r2SCAN+rVV10 predicts that an isolated slab with 5 metal-atom layers built from bulk ferroelectric Pca21 Hf₀.₅Zr₀.₅O₂ in the (111) orientation (polar axis c, Hf and Zr in alternate planes, in-plane lattice relaxed, with areas as cut, bare) (remark: not checked against measurements; the k-mesh can miss a band edge) has an ionization energy I at the face with positive polarization charge of 5.23 eV, an ionization potential of the negatively polarized surface of 7.33 eV, an EA (positive polar face) of 2.47 eV, a depth of the conduction band minimum below the vacuum level of the negative polar face of 4.57 eV and a calculated VBM–CBM gap (counting any surface states) of 2.8 eV.
PBEsol on HSE06 geometries predicts that the model's 10 Si atoms bonded to two O and two Si in the Si in a stack of (001)Si/HfSiO₄ structure (remark: atoms' shifts narrowly missed their lab check; one small model of the interface; the frozen core made Si's shifts 12% too large in test molecules) has a mean initial-state Si 2p BE shift vs. the mean line inside the Si of 0.86 eV, a min. initial-state Si 2p CLS (vs. Si interior average) of 0.52 eV and a Si 2p ΔBE_max (initial state, vs. Si-interior mean) of 1.30 eV.
transition-state theory on rev-vdW-DF2//r2SCAN+rVV10 gives the reaction C2F3O2* + H* → CF3COOH at a full inhibitor layer of CF3COOH (bound by CF3COOH + OH* → C2O2F3* + H2O; 3.4 per nm²) on non-crystalline SiO₂ with 4.1 surface OH groups per square nanometer (1.45 nm² supercell) (remark: r2SCAN+rVV10 missed its lab check on layers' densities and losses; a lower path may exist; one patch of a glass that a learned potential made; the products lie above the transition state; the slab has a lower form) a forward Arrhenius activation energy at 250 °C of 0.41 eV and a decadic logarithm of the rate constant for the forward step in s⁻¹ at 250 °C of 8.3.
scalar-relativistic LDA gives a pair of neutral He and As atoms in vacuum (pair energy minus the sum of the isolated-atom energies, lowest state found) (remark: not checked against measurements) an interatomic potential at 1.3 Å of 3.611 eV, an interatomic potential at 1.4 Å of 2.645 eV, an interatomic potential at 1.5 Å of 2.069 eV, an interatomic potential at 1.6 Å of 1.732 eV, an interatomic potential at 1.8 Å of 1.423 eV and an interatomic potential at 2 Å of 0.738 eV.
PBE0-D3(BJ)//ωB97X-D3(BJ) gives gaseous ZrCl3(OPh) (name: trichloro(phenoxo)zirconium) (remark: not checked against measurements) a vertical IP of 8.85 eV, an adiabatic ionization energy of 8.40 eV, an EA_v of 0.65 eV, an electron affinity (adiabatic) of 1.30 eV and a vertical electron detachment energy of the anion of 2.16 eV.
PBE0-D3(BJ) on r2SCAN+rVV10 geometries gives the reaction Si-Si + HF → Si-F + H-Si of one molecule with one Si-Si bond in hydrogenated amorphous silicon, with 10% H (modelled as H12Si108) (mean over 2 typical bonds) (remark: barely checked against measurements; a learned potential made the glass; probably about 0.2 eV too low, to judge by coupled cluster on molecules; many such bonds gave no path) an activation energy Ea from the lowest-energy pre-reaction state at the bond of 0.81 eV.
B2GP-PLYP-D3(BJ)//ωB97X-D3(BJ) gives the gas-phase reaction e + GeHF₂Cl → GeF₂Cl + H⁺ + 2e (remark: not checked against measurements) a thermochemical threshold at 0 K of 17.04 eV.
r²SCAN gives the V_O-Ge_Zr complex in monoclinic zirconium(IV) oxide (0 charge state, on the oxygen site with 3 zirconium neighbors between 2.05 and 2.16 Å) an average partial charge from Bader analysis of 2 oxygen atoms 3.0 Å away from the defect center of -1.32 e, an average partial charge from Bader analysis of 2 oxygen atoms 3.1 Å away from the defect center of -1.39 e, a Bader charge on a single Zr atom at 3.1 Å from the defect centre of 2.63 e, a Bader charge on a single O atom at 3.3 Å from the defect centre of -1.31 e, a Bader charge on a single O atom at 3.4 Å from the defect centre of -1.32 e and a Bader charge on a single Zr atom at 3.9 Å from the defect centre of 2.67 e.
PBEsol predicts that polar orthorhombic (Pca21) HfO₂ with Ti on 6.25% of the cation sites (film orientation (111), +2% biaxial strain, Hf₃₀Ti₂O₆₄ simulation cell, one quasi-random structure) (remark: not checked against measurements) has a lattice parameter a of 5.280 Å, a b-axis lattice parameter of 5.036 Å and a c-axis length of 5.055 Å.
r2SCAN+rVV10 predicts that tetragonal (P42/nmc) HfO2 with Mg on 6.25% of the cation sites and compensating vacancies on 3.12% of the O sites (clamped to the polar phase's (001) plane at +2% biaxial strain, in its own lowest orientation, one quasi-random Hf30Mg2O62 cell) (remark: the tetragonal cell is distorted, and is tetragonal only on average) has an average AIM (Bader) charge of Mg of 1.77 e, an average AIM (Bader) charge of Hf of 2.73 e and an average AIM (Bader) charge of O of -1.38 e.
r2SCAN+rVV10 gives the reaction [C4H9O3P]H* + Ru(EtCp)2 → [C4H9O3P]Ru(EtCp)* + EtCpH (Ru(EtCp)2 = bis(ethylcyclopentadienyl)ruthenium) at a full inhibitor layer of butylphosphonic acid (bound by BuPO3H2 + OH* → PC4H10O3* + H2O; 5.4 per nm²) on amorphous Al2O3 with 7.2 OH per nm² (1.11 nm² cell) (remark: an unconfirmed saddle; one patch of a glass that a learned potential made; the reference layer relaxed to a lower form; the slab has a lower form) a reacting H-C distance at the transition state of 1.38 Å, a reacting Ru-O distance at the transition state of 2.31 Å, a reacting O-H distance at the transition state of 1.25 Å, a TS Ru–C distance (reacting, shortest of 5) of 2.24 Å and a TS Ru–C distance (reacting, longest of 5) of 3.12 Å.
optB88-vdW//r2SCAN+rVV10 gives MoOCl4 adsorbed on a full inhibitor layer of butylphosphonic acid (bound by BuPO3H2 → PC4H10O3* + ½ H2; 5.6 per nm²), less one molecule per cell, on pristine TiN(100) (1.78 nm² supercell) (remark: not checked against measurements; the adsorbed precursor is ionized, so this holds only at about one per cell) a molecular adsorption energy (negative if bound) of -1.80 eV.